Compound	System	Method	Remark	Result
a free-standing (101) film of 8 cation layers cut from polar orthorhombic (Pca21) Hf0.5Zr0.5O2	polar axis c, Hf and Zr in alternate planes, with 2 × (O replaced by 2 F) on each face per 37 Å² cell	r2SCAN+rVV10	not checked against measurements; it may have no barrier to the lower form; only metastable	mean bond length of F bound to 1 cation (at the polarization's negative face) 1.89 Å; mean Bader charge of F bound to 1 cation (at the polarization's negative face) -0.67 e; mean bond length of F bound to 2 cations (at the polarization's negative face) 2.15 Å; mean Bader charge of F bound to 2 cations (at the polarization's negative face) -0.76 e; mean bond length of O bound to 3 cations (at the polarization's negative face) 2.06 Å; mean Bader charge of O bound to 3 cations (at the polarization's negative face) -1.30 e
vacuum-separated HfO2 (111) slab containing 8 cation layers and constructed from the monoclinic structure (space group P21/c)	with 4 × (O replaced by 2 F) on each face per 49 Å² cell	r2SCAN+rVV10	not checked against measurements	mean bond length of F bound to 1 cation (at the surface) 1.89 Å; mean Bader charge of F bound to 1 cation (at the surface) -0.66 e; mean bond length of F bound to 2 cations (at the surface) 2.14 Å; mean Bader charge of F bound to 2 cations (at the surface) -0.74 e; mean bond length of F bound to 3 cations (at the surface) 2.23 Å; mean Bader charge of F bound to 3 cations (at the surface) -0.76 e